DFT results

When Na on Al's site in wurtzite AlN (P63mc) (charge 0, spin 1, about Cs symmetry, nucleus: N with 3 Al at 1.88 to 1.91 Å and 1 Na at 2.21 Å, with the most spin, mean of 2 alike) is calculated with HSE06, the ¹⁴N isotropic hyperfine coupling constant is 10.1 MHz, the dipolar hyperfine coupling T of ¹⁴N (A∥ = A_iso + 2T) is 17.9 MHz, the e²Qq/h (¹⁴N) is 5.34 MHz, the EFG asymmetry parameter η is 0.03, the Voronoi spin population of the atom is 0.761 electrons and the atomic s spin population ρ_s (PAW sphere) is 0.017 electrons.